When AuHg intermetallic (space group P63/mmc) is calculated with r2SCAN with the RPA's correction, the mean formation energy of a set of vacancies (RPA-corrected) is 1.00 eV.

We ran r2SCAN with the RPA's correction on L12 AlCu3 (space group Pm-3m) and found that its mean formation energy of a set of vacancies (RPA-corrected) is 0.99 eV.